Computed values

Ta5NbSb2 (P-4m2) by r²SCAN -> nearest-neighbour bond length d(Ta–Nb) 2.63 Å, NN Ta–Ta separation 2.63 Å, nearest-neighbour bond length d(Ta–Sb) 2.94 Å
Tl₂U₃HfO₁₂ (R3̄m) by r²SCAN -> nearest-neighbour bond length d(U–O) 2.00 Å, nearest-neighbour bond length d(Hf–O) 2.08 Å, nearest-neighbour bond length d(Tl–O) 2.98 Å
EuSnTeO₆ (P312) by r²SCAN -> nearest-neighbour bond length d(Te–O) 1.96 Å, nearest-neighbour bond length d(Sn–O) 2.07 Å, nearest-neighbour bond length d(Eu–O) 2.50 Å
LaZrIr₂Al (I4̄m2) by r²SCAN -> nearest-neighbour bond length d(Ir–Al) 2.65 Å, nearest-neighbour bond length d(Zr–Ir) 2.65 Å, nearest-neighbour bond length d(La–Ir) 3.26 Å
HfZr₃Ga₂ (Fmm2) by r²SCAN -> NN Ga–Ga separation 2.70 Å, nearest-neighbour bond length d(Hf–Ga) 2.86 Å, nearest-neighbour bond length d(Zr–Ga) 2.86 Å, NN Zr–Zr separation 2.88 Å
Ba2BiSnTe5 (Cmc21) by r²SCAN+rVV10 -> nearest-neighbour bond length d(Sn–Te) 2.81 Å, nearest-neighbour bond length d(Bi–Te) 2.95 Å, nearest-neighbour bond length d(Ba–Te) 3.47 Å
C13H11BF2N2O (P-1) by r²SCAN+rVV10 -> nearest-neighbour bond length d(C–H) 1.08 Å, nearest-neighbour bond length d(C–O) 1.32 Å, nearest-neighbour bond length d(C–N) 1.33 Å, nearest-neighbour bond length d(B–F) 1.39 Å
La5TaN6 (C2/m) by r²SCAN -> nearest-neighbour bond length d(Ta–N) 2.19 Å, nearest-neighbour bond length d(La–N) 2.50 Å
LaInIrO6 (P-31c) by r²SCAN -> nearest-neighbour bond length d(Ir–O) 1.93 Å, nearest-neighbour bond length d(In–O) 2.16 Å, nearest-neighbour bond length d(La–O) 2.45 Å
PdRh₃Te₈ (C2/m) by r²SCAN+rVV10 -> nearest-neighbour bond length d(Rh–Te) 2.64 Å, nearest-neighbour bond length d(Pd–Te) 2.69 Å
Rb₃Cu₂CoF₉ (C2) by r²SCAN+U -> nearest-neighbour bond length d(Cu–F) 1.89 Å, nearest-neighbour bond length d(Co–F) 2.00 Å, nearest-neighbour bond length d(Rb–F) 2.82 Å
YBi₂PuO₈ (C2/m) by r²SCAN -> nearest-neighbour bond length d(Pu–O) 1.86 Å, nearest-neighbour bond length d(Bi–O) 2.13 Å, nearest-neighbour bond length d(Y–O) 2.27 Å
Mg₅GaSn (P4/mmm) by r²SCAN -> nearest-neighbour bond length d(Mg–Ga) 2.77 Å, NN Mg–Mg separation 3.03 Å, nearest-neighbour bond length d(Mg–Sn) 3.10 Å
FrRbO₂ (C2/c) by r²SCAN+rVV10 -> NN O–O separation 1.50 Å, nearest-neighbour bond length d(Rb–O) 2.76 Å, nearest-neighbour bond length d(Fr–O) 2.92 Å
MgCd₂OsO₆ (P2₁/c) by r²SCAN -> nearest-neighbour bond length d(Os–O) 1.90 Å, nearest-neighbour bond length d(Mg–O) 2.05 Å, nearest-neighbour bond length d(Cd–O) 2.24 Å
C₂H₁₂O₄S (P2₁/c) by r²SCAN+rVV10 -> nearest-neighbour bond length d(H–O) 0.98 Å, nearest-neighbour bond length d(C–H) 1.09 Å, nearest-neighbour bond length d(O–S) 1.53 Å
Ta2BeP (P21/m) by r²SCAN -> nearest-neighbour bond length d(Be–P) 2.15 Å, nearest-neighbour bond length d(Ta–Be) 2.50 Å
Rb₂CePaSe₄ (P2/m) by r²SCAN+rVV10 -> nearest-neighbour bond length d(Pa–Se) 2.94 Å, nearest-neighbour bond length d(Ce–Se) 3.00 Å, nearest-neighbour bond length d(Rb–Se) 3.40 Å
Fr₂Pu₃O₈(TeO₃)₂ (P1̄) by r²SCAN+U -> nearest-neighbour bond length d(Pu–O) 1.77 Å, nearest-neighbour bond length d(Te–O) 1.85 Å, nearest-neighbour bond length d(Fr–O) 3.08 Å
SrPt₂SnSb (P4/nmm) by r²SCAN -> nearest-neighbour bond length d(Pt–Sb) 2.63 Å, nearest-neighbour bond length d(Pt–Sn) 2.69 Å, nearest-neighbour bond length d(Sr–Pt) 3.49 Å
Pd₂SnTe (P6̄m2) by r²SCAN -> nearest-neighbour bond length d(Pd–Sn) 2.75 Å, nearest-neighbour bond length d(Pd–Te) 2.79 Å
Ti₃Au₄Sn₄ (I4̄2m) by r²SCAN -> nearest-neighbour bond length d(Ti–Au) 2.63 Å, nearest-neighbour bond length d(Au–Sn) 2.69 Å
TiV6Mo2 (C2/m) by r²SCAN -> nearest-neighbour bond length d(V–Mo) 2.57 Å, NN V–V separation 2.60 Å, nearest-neighbour bond length d(Ti–Mo) 2.70 Å
SrLa₄As₅ (Immm) by r²SCAN+rVV10 -> nearest-neighbour bond length d(La–As) 3.02 Å, nearest-neighbour bond length d(Sr–As) 3.09 Å